Calculated properties

interstitial O in amorphous In-Ga-Zn oxide (In:Ga:Zn = 1:2:1), charge 0, as a peroxide ion, with O bonded to Ga at 1.93 Å, Zn at 2.11 Å, and O bonded to Ga at 1.93 Å, In at 2.23 Å by DFT-r2SCAN (remark: a learned potential made the glass) -> d(O–O) 1.493 Å, highest harmonic vibrational frequency of the defect atoms (host fixed) 863 cm⁻¹, mean q_Bader of that O -0.71 e
the reaction SiBr2Cl2* → SiBrCl2* + Br* on Si-terminated TiSi(210) (axes b < c < a) by harmonic transition-state theory on rev-vdW-DF2 (remark: this method missed its lab check on barriers; the saddle is mainly another motion than the bond's breaking) -> log10 of the forward rate constant in s⁻¹ at 200 °C 10.5, log10 of the forward rate constant in s⁻¹ at 300 °C 10.8, log10 of the forward rate constant in s⁻¹ at 400 °C 11.1, log10 of the site-normalized backward rate constant in s⁻¹ at unit coverages, 300 °C -6.0, log10 of the reaction probability per gas-surface collision at 300 °C -0.4
amorphous indium-gallium oxide (1:5 In:Ga), In atom (bonded to 6 O; 3.95 Å from the defect) at interstitial H (charge +1; as a hydroxyl; nearest metals Ga at 2.4 Å, Ga at 2.5 Å, In at 2.7 Å, Ga at 2.8 Å and Ga at 3.0 Å) by DFT-r2SCAN (remark: such values missed their lab check, which had only other elements; a learned potential made the glass; the sign means little, as η is near 1) -> C_Q(¹¹⁵In) 165 MHz, asymmetry parameter of the nuclear quadrupole interaction 0.90
tungstenite (tungsten disulfide) (P6₃/mmc, no. 194), C_S-Hᵢ associate, 2H polytype, at the measured lattice, charge -1, C3v symmetry, local vibrational mode: the 3rd highest of 4 by DFT-r2SCAN -> Δω_harm (H→D at the defect) -24.2 cm⁻¹, harmonic isotopic frequency ratio ω_H/ωD (D substituted for the H atom of the defect) 1.038, Δω_harm (¹²C→¹³C at defect C) -22.5 cm⁻¹
gas-phase electron-impact dissociative ionization e + ZrFCl → ZrCl⁺ + F + 2e by B2GP-PLYP-D3(BJ)//ωB97X-D3(BJ) (remark: not checked against measurements) -> Eth (thermochemical, 0 K) 13.35 eV
silanol-terminated SiO₂ (α-cristobalite, (101) face) with 4.9 single ≡Si–OH sites per nm², surface O atom (bonded to Si, and to Ru of the adsorbate; accepting an H bond from O; 0.4 Å below the adsorbate-free surface's top heavy atom) beside the adsorbed product of the step O-H* + RuCp2 → O-Ru(C5H5)* + CpH, at a coverage of 0.61/nm² by r2SCAN on r2SCAN+rVV10 geometries (remark: the product may have lower forms) -> ground-state Bader charge of O -1.46 e, Bader charge of O with the core hole (hole charge included) -0.85 e
RbAgF₃ (I4/mcm, no. 140), geometry optimized at the r²SCAN level by r2SCAN+SOC -> specific Sharvin conductance, (001) plane 0.269 ×10¹⁵ S/m², specific Sharvin conductance, (100) plane 0.192 ×10¹⁵ S/m², specific Sharvin conductance, (110) plane 0.177 ×10¹⁵ S/m², specific Sharvin conductance, (101) plane 0.231 ×10¹⁵ S/m², specific Sharvin conductance, (111) plane 0.217 ×10¹⁵ S/m²
aqueous [Ti(H3SiO4)2(H2O)4]²⁺, octahedral, singlet, ligand bound by 2 O, protonated at O ×6; ligand, in any protonation state: silicate by B3LYP-D4/C-PCM with no outer waters -> maximum harmonic frequency ω_max 3813 cm⁻¹
a free-standing (111) film of 5 cation layers cut from polar orthorhombic (Pca21) ZrO2, polar axis c, at -3% biaxial strain, bare, faces named by its polarization as cut by r2SCAN+rVV10 (remark: this method missed its lab check; the film left that phase as it relaxed, and what it became depends on the search) -> bulk-referenced out-of-plane strain between cation planes 1 and 2 (labeled from the face with positive bound polarization charge) -1.5 %, bulk-referenced out-of-plane strain between cation planes 2 and 3 (labeled from the face with positive bound polarization charge) 0.4 %, bulk-referenced out-of-plane strain between cation planes 3 and 4 (labeled from the face with positive bound polarization charge) 0.4 %, bulk-referenced out-of-plane strain between cation planes 4 and 5 (labeled from the face with positive bound polarization charge) -1.5 %
dissociation of adsorbed cyclo[CH₂CH₂CH₂CHCH] into cyclo[CH₂CH₂CHCHCH]* and H* on Ru(101̄1) by harmonic transition-state theory on r2SCAN+rVV10//rev-vdW-DF2 (remark: the same calculation in rev-vdW-DF2 missed its lab check on barriers) -> log10 of the forward rate constant in s⁻¹ at 200 °C 13.0, log10 of the forward rate constant in s⁻¹ at 300 °C 13.1, log10 of the forward rate constant in s⁻¹ at 400 °C 13.1, log10 of the site-normalized backward rate constant in s⁻¹ at unit coverages, 300 °C 7.0, log10 of the reaction probability per gas-surface collision at 300 °C 0.0
CNC* dissociation into CN* and C* on Co(0001) by optB88-vdW//rev-vdW-DF2 (remark: the same calculation in rev-vdW-DF2 missed its lab check) -> forward barrier Ea,fwd, referenced to the adsorbed reactant 0.46 eV
aqueous conversion of [Ni(C6H12NO4)(H2O)2]⁺ (octahedral, triplet, ligand bound by 2 alcohol OH, 1 amine N and 1 carboxyl O, protonated at coordinated alcohol O ×2) to [Ni(C6H12NO4)(H2O)3]⁺ (octahedral, triplet, ligand bound by 1 alcohol OH, 1 amine N and 1 carboxyl O, protonated at alcohol O and coordinated alcohol O), balanced by liquid water; ligand, in any protonation state: bicinate by ωB97M-V/SMD//B3LYP-D4 with 12 explicit outer waters and a learned potential's vibrations (remark: not checked against measurements; unsure by about 10 kJ/mol) -> change in standard Gibbs free energy at 25 °C 7.0 kJ mol⁻¹